DFT results

## Hf₂MoSi₆ (space group C222)
rMS-RPBEl results
E_form: -0.5 eV atom⁻¹

## Zr₂SnPtSe₈ (space group P3m1)
LDA results
remark: doubtful: it includes the strain energy of another functional's geometry
E_form: -0.8 eV atom⁻¹